GaB₂AsSb₂ (space group P3m1, #156), Zn at the B position (next to 3 As and 1 Sb), 1 out of 8 | DFT-r2SCAN | density of states within about 0.4 eV of the Fermi level 0.082 states/eV per atom